- 4H-SiC, pair made of B replacing C and Mg replacing Si (B_C–Mg_Si), C(k) and Si(k) sites, spin moment 2 μB in the +1 charge state and 1 μB in the 0 charge state, with the 0 state in a metastable geometry: HSE06 + one-dimensional multiphonon theory (remark: one charge is never the lowest (negative U); from an extrapolated curve; other routes probably dominate; such values missed their lab check badly, and real capture can be far faster) electron-capture cross section of the +1 charge state at 300 K, direct multiphonon process 1.8e-16 cm², electron-capture cross section of the +1 charge state at 150 K, direct multiphonon process 2.6e-16 cm², electron-capture cross section of the +1 charge state at 450 K, direct multiphonon process 1.8e-16 cm², direct multiphonon electron capture coefficient at 300 K for the defect in charge state +1 3.5e-09 cm³/s, Eσ for electron capture near 300 K, initial charge state q = +1 -0.01 eV
- α-Al2O3 (R-3c), Tc on Al's site, net spin 2 μB at charge +2 and 3 μB at charge +1: HSE06 + one-dimensional multiphonon theory (remark: such values missed their lab check badly, and real capture can be far faster) hole-capture cross section of the +1 charge state at 300 K, direct multiphonon process 2.4e-18 cm², hole-capture cross section of the +1 charge state at 150 K, direct multiphonon process 3.3e-19 cm², hole-capture cross section of the +1 charge state at 450 K, direct multiphonon process 5.5e-18 cm², direct multiphonon hole capture coefficient at 300 K for the defect in charge state +1 1.9e-11 cm³/s, apparent activation energy Eσ for hole capture at charge +1, from the cross-section near 300 K 0.06 eV
- argutite (GeO₂), Mn replacing Ge (Mn_Ge), μ_tot(q = 0) = 3 μB, μ_tot(q = -1) = 4 μB: HSE06 + one-dimensional multiphonon theory (remark: a lower electronic state was found; other routes probably dominate; such values missed their lab check badly, and real capture can be far faster) hole-capture cross section of the -1 charge state at 300 K, direct multiphonon process 1e-23 cm², hole-capture cross section of the -1 charge state at 150 K, direct multiphonon process 1.2e-23 cm², hole-capture cross section of the -1 charge state at 450 K, direct multiphonon process 1.7e-23 cm², direct multiphonon hole capture coefficient at 300 K for the defect in charge state -1 1.1e-16 cm³/s, apparent activation energy Eσ for hole capture at charge -1, from the cross-section near 300 K 0.02 eV
- monoclinic HfO₂, pair made of a H interstitial defect and an O self-interstitial (Hᵢ–Oᵢ), total spin moment of 1 μB in the -2 charge state and 0 μB in the -3 charge state, with a metastable structure in the -2 charge state: HSE06 + one-dimensional multiphonon theory (remark: one charge is never the lowest (negative U); the pair isn't bound at some charges; such values missed their lab check badly, and real capture can be far faster) electron-capture cross section of the -2 charge state at 300 K, direct multiphonon process 1.7e-19 cm², electron-capture cross section of the -2 charge state at 150 K, direct multiphonon process 6.2e-21 cm², electron-capture cross section of the -2 charge state at 450 K, direct multiphonon process 8.9e-19 cm², direct multiphonon electron capture coefficient at 300 K for the defect in charge state -2 1.6e-12 cm³/s, Eσ for electron capture near 300 K, initial charge state q = -2 0.11 eV
- anatase TiO2 (I41/amd), Mg on Ti's site, net spin 1 μB at charge +1 and 0 μB at charge 0: HISS + one-dimensional multiphonon theory with HSE06 coupling (remark: the same atoms are lower as another defect; the host also self-traps holes; such values missed their lab check badly, and real capture can be far faster) hole-capture cross section of the 0 charge state at 300 K, direct multiphonon process 1.3e-14 cm²
- tetragonal TiSrO₃, Cu replacing Ti (Cu_Ti), μ_tot(q = +1) = 0 μB, μ_tot(q = 0) = 1 μB: HISS + one-dimensional multiphonon theory with HSE06 coupling (remark: a lower electronic state was found; depends on the cell's size; may include a distortion of the host itself; other routes probably dominate; such values missed their lab check badly, and real capture can be far faster) electron-capture cross section of the +1 charge state at 300 K, direct multiphonon process 2.3e-22 cm²
- wurtzite GaN (P6₃mc, No. 186), Fe interstitial defect (Feᵢ), μ_tot(q = +3) = 5 μB, μ_tot(q = +2) = 4 μB: DD-r²SCAN + one-dimensional multiphonon theory with HSE06 coupling (remark: other routes probably dominate; the repulsion is overstated; depends on where the coupling is taken; such values missed their lab check badly, and real capture can be far faster) hole-capture cross section of the +2 charge state at 300 K, direct multiphonon process 7.9e-22 cm²
- rutile SnO₂ (P4₂/mnm, No. 136), Zn replacing Sn (Zn_Sn), μ_tot(q = +1) = 3 μB, μ_tot(q = 0) = 2 μB: HSE06 + one-dimensional multiphonon theory (remark: the same atoms are lower as another defect; the carrier changes its orbital on the way; from an extrapolated curve; such values missed their lab check badly, and real capture can be far faster) hole-capture cross section of the 0 charge state at 300 K, direct multiphonon process 6.5e-17 cm², hole-capture cross section of the 0 charge state at 150 K, direct multiphonon process 4.3e-17 cm², hole-capture cross section of the 0 charge state at 450 K, direct multiphonon process 8.2e-17 cm², direct multiphonon hole capture coefficient at 300 K for the defect in charge state 0 6.4e-10 cm³/s, apparent activation energy Eσ for hole capture at charge 0, from the cross-section near 300 K 0.02 eV
- β-Si3N4 (P63/m), Al on Si's site next to O on N's site, on the N site with 3 Si neighbours at a mean 1.73 Å, net spin 0 μB at charge 0 and 1 μB at charge -1: DD-r²SCAN + one-dimensional multiphonon theory with HSE06 coupling (remark: one charge is never the lowest (negative U); one vibration describes it poorly; from an extrapolated curve; such values missed their lab check badly, and real capture can be far faster) electron-capture cross section of the 0 charge state at 300 K, direct multiphonon process 7.7e-22 cm²
- β-Ga2O3 (C2/m), Se on O's site, on the O site with 3 Ga neighbours at a mean 1.91 Å, net spin 1 μB at charge +1 and 0 μB at charge 0: r²SCAN + one-dimensional multiphonon theory with HSE06 coupling (remark: one charge is never the lowest (negative U); other routes probably dominate; depends on where the coupling is taken; such values missed their lab check badly, and real capture can be far faster) electron-capture cross section of the +1 charge state at 300 K, direct multiphonon process 6.6e-20 cm²
- InGaZnO4 (P2/m), N on O's site next to Zn on Ga's site, with its cations ordered, on the O site with 2 Ga + 2 Zn neighbours at a mean 2.03 Å, net spin 1 μB at charge -1 and 0 μB at charge -2: r²SCAN + one-dimensional multiphonon theory with HSE06 coupling (remark: the pair isn't bound at some charges; such values missed their lab check badly, and real capture can be far faster) electron-capture cross section of the -1 charge state at 300 K, direct multiphonon process 6.7e-21 cm²
- cubic BN, B self-interstitial (Bᵢ), total spin moment of 0 μB in the +1 charge state and 1 μB in the 0 charge state, with a metastable structure in the +1 charge state: r²SCAN + one-dimensional multiphonon theory with HSE06 coupling (remark: the carrier changes its orbital on the way; one vibration describes it poorly; from an extrapolated curve; such values missed their lab check badly, and real capture can be far faster) hole-capture cross section of the 0 charge state at 300 K, direct multiphonon process 4.2e-18 cm²
- α-quartz SiO₂ (P3₂21, No. 154), pair made of Zr replacing Si and Zr replacing Si (Zr_Si–Zr_Si), total spin moment of 0 μB in the 0 charge state and 1 μB in the -1 charge state, with a metastable structure in the -1 charge state: HISS + one-dimensional multiphonon theory with HSE06 coupling (remark: the same atoms are lower as another defect; the pair isn't bound at some charges; one vibration describes it poorly; such values missed their lab check badly, and real capture can be far faster) electron-capture cross section of the 0 charge state at 300 K, direct multiphonon process 2.3e-15 cm²
- ordered Hf₀.₅Zr₀.₅O₂ (Pc, No. 7), Si replacing Hf (Si_Hf), μ_tot(q = +1) = 1 μB, μ_tot(q = 0) = 0 μB: HSE06 + one-dimensional multiphonon theory (remark: it has rearranged away from the named sites; the host also self-traps holes; from an extrapolated curve; near or past the s-wave limit, so it only shows fast capture; such values missed their lab check badly, and real capture can be far faster) hole-capture cross section of the 0 charge state at 300 K, direct multiphonon process 1e-14 cm², hole-capture cross section of the 0 charge state at 150 K, direct multiphonon process 1.4e-14 cm², hole-capture cross section of the 0 charge state at 450 K, direct multiphonon process 8.1e-15 cm², direct multiphonon hole capture coefficient at 300 K for the defect in charge state 0 7.5e-08 cm³/s, apparent activation energy Eσ for hole capture at charge 0, from the cross-section near 300 K -0.01 eV
- diamond cubic Si (Fd3̄m, No. 227), pair made of a substitutional Au atom and a substitutional Bi atom (Au_Si–Bi_Si), μ_tot(q = 0) = 0 μB, μ_tot(q = -1) = 1 μB: DD-r²SCAN + one-dimensional multiphonon theory with HSE06 coupling (remark: the spin is unsure; other routes probably dominate; such values missed their lab check badly, and real capture can be far faster) electron-capture cross section of the 0 charge state at 300 K, direct multiphonon process 6.6e-20 cm²
- monoclinic ZrO₂ (P2₁/c, No. 14), C replacing O (C_O), at the O site with 3 Zr neighbors (average distance 2.09 Å), spin moment 1 μB in the +5 charge state and 0 μB in the +4 charge state, with the +5 charge state in a metastable structure: HSE06 + one-dimensional multiphonon theory (remark: it has rearranged away from the named sites; one charge is never the lowest (negative U); one vibration describes it poorly; the host also self-traps holes; the repulsion is overstated; such values missed their lab check badly, and real capture can be far faster) hole-capture cross section of the +4 charge state at 300 K, direct multiphonon process 2.4e-24 cm², hole-capture cross section of the +4 charge state at 450 K, direct multiphonon process 1e-22 cm², direct multiphonon hole capture coefficient at 300 K for the defect in charge state +4 1.5e-17 cm³/s
- zinc-blende CdTe (F4̄3m, No. 216), Ta replacing Cd (Ta_Cd), μ_tot(q = +3) = 0 μB, μ_tot(q = +2) = 1 μB: HSE06 + one-dimensional multiphonon theory (remark: other routes probably dominate; such values missed their lab check badly, and real capture can be far faster) hole-capture cross section of the +2 charge state at 300 K, direct multiphonon process 4.3e-23 cm², hole-capture cross section of the +2 charge state at 150 K, direct multiphonon process 8.1e-24 cm², hole-capture cross section of the +2 charge state at 450 K, direct multiphonon process 8.5e-23 cm², direct multiphonon hole capture coefficient at 300 K for the defect in charge state +2 5.6e-16 cm³/s, apparent activation energy Eσ for hole capture at charge +2, from the cross-section near 300 K 0.05 eV
- zinc-blende GaP, P self-interstitial (Pᵢ), total spin moment of 0 μB in the +1 charge state and 1 μB in the 0 charge state, with a metastable structure in the +1 charge state: HSE06 + one-dimensional multiphonon theory (remark: such values missed their lab check badly, and real capture can be far faster) hole-capture cross section of the 0 charge state at 300 K, direct multiphonon process 3e-16 cm², hole-capture cross section of the 0 charge state at 150 K, direct multiphonon process 1.5e-16 cm², hole-capture cross section of the 0 charge state at 450 K, direct multiphonon process 4.1e-16 cm², direct multiphonon hole capture coefficient at 300 K for the defect in charge state 0 4.2e-09 cm³/s, apparent activation energy Eσ for hole capture at charge 0, from the cross-section near 300 K 0.02 eV
- cubic Y2O3 (Ia-3), Mn on Y's site, on the Y site with 6 O neighbours at a mean 2.28 Å, net spin 3 μB at charge +1 and 4 μB at charge 0: HSE06 + one-dimensional multiphonon theory (remark: from an extrapolated curve; other routes probably dominate; depends on where the coupling is taken; such values missed their lab check badly, and real capture can be far faster) electron-capture cross section of the +1 charge state at 300 K, direct multiphonon process 2.5e-21 cm², electron-capture cross section of the +1 charge state at 150 K, direct multiphonon process 3.4e-22 cm², electron-capture cross section of the +1 charge state at 450 K, direct multiphonon process 3e-20 cm², direct multiphonon electron capture coefficient at 300 K for the defect in charge state +1 4.1e-14 cm³/s, Eσ for electron capture near 300 K, initial charge state q = +1 0.13 eV
- wurtzite ZnO (P6₃mc, No. 186), Os replacing Zn (Os_Zn), μ_tot(q = +3) = 1 μB, μ_tot(q = +2) = 0 μB: DD-r²SCAN + one-dimensional multiphonon theory with HSE06 coupling (remark: from an extrapolated curve; other routes probably dominate; the repulsion is overstated; such values missed their lab check badly, and real capture can be far faster) hole-capture cross section of the +2 charge state at 300 K, direct multiphonon process 3.4e-23 cm²
- rhombohedral LaAlO3 (R-3c), Bi on Al's site, net spin 0 μB at charge +2 and 1 μB at charge +1: HISS + one-dimensional multiphonon theory with HSE06 coupling (remark: one charge is never the lowest (negative U); other routes probably dominate; such values missed their lab check badly, and real capture can be far faster) electron-capture cross section of the +2 charge state at 300 K, direct multiphonon process 5.8e-19 cm²
- HfSiO4 (I41/amd), Ni on Hf's site, net spin 2 μB at charge -2 and 1 μB at charge -3: HSE06 + one-dimensional multiphonon theory (remark: the carrier changes its orbital on the way; the repulsion is overstated; such values missed their lab check badly, and real capture can be far faster) electron-capture cross section of the -2 charge state at 300 K, direct multiphonon process 1.9e-23 cm², electron-capture cross section of the -2 charge state at 450 K, direct multiphonon process 3.1e-22 cm², direct multiphonon electron capture coefficient at 300 K for the defect in charge state -2 8.9e-17 cm³/s, Eσ for electron capture near 300 K, initial charge state q = -2 0.19 eV
- wurtzite AlN (P63mc), Sc on Al's site next to interstitial H, net spin 0 μB at charge +1 and 1 μB at charge 0, in a metastable form at charge +1: DD-r²SCAN + one-dimensional multiphonon theory with HSE06 coupling (remark: one charge is never the lowest (negative U); the carrier moves to other atoms on the way, and a lower barrier may exist; one vibration describes it poorly; other routes probably dominate; such values missed their lab check badly, and real capture can be far faster) electron-capture cross section of the +1 charge state at 300 K, direct multiphonon process 3.1e-19 cm²
- zinc-blende SiGe (F-43m), P on Si's site next to a vacancy of Si, an ordered alloy, net spin 1 μB at charge -2 and 0 μB at charge -3: HSE06 + one-dimensional multiphonon theory (remark: the same atoms are lower as another defect; such values missed their lab check badly, and real capture can be far faster) electron-capture cross section of the -2 charge state at 300 K, direct multiphonon process 7.1e-19 cm², electron-capture cross section of the -2 charge state at 150 K, direct multiphonon process 1.1e-19 cm², electron-capture cross section of the -2 charge state at 450 K, direct multiphonon process 1.5e-18 cm², direct multiphonon electron capture coefficient at 300 K for the defect in charge state -2 1.5e-11 cm³/s, Eσ for electron capture near 300 K, initial charge state q = -2 0.05 eV